Calculated properties

Formula	Case	Method	Remark	Energy of the crystal that it was cut from relative to the bulk monoclinic (P21/c) phase [meV per cation]
freestanding HfO2 membrane with (100) faces and 5 cation layers, derived from the cubic Fm-3m polymorph	bare, held to its symmetry	r2SCAN on r2SCAN+rVV10 geometries	not checked against measurements	233.2
isolated slab with 4 metal-atom layers built from bulk ferroelectric Pca21 ZrO2 in the (011) orientation	polar axis c, bare, faces named by its polarization as cut	PBEsol on r2SCAN+rVV10 geometries	not checked against measurements	52.3
isolated slab with 2 metal-atom layers built from bulk ferroelectric Pca21 Hf0.5Zr0.5O2 in the (111) orientation	polar axis c, Hf and Zr in alternate planes, in-plane lattice relaxed, with areas as cut, bare, faces named by its polarization as cut	one-shot HSE06 on r2SCAN+rVV10 orbitals and geometries	not checked against measurements	66.1